Formula  Space group  Functional  Result
NaLi3Sr2S4  P3m1  HSE  computed smallest valence-to-conduction band separation at the same k-point 4.34 eV
CuPtO2  Cmme  r2SCAN+U  V/N 12 Å³ per atom
MnZrO3  Pnma  r2SCAN+U  computed bandgap energy 3.6 eV
triclinic Bi₈IrO₁₅  P1  r²SCAN  E_f -1.1 eV/atom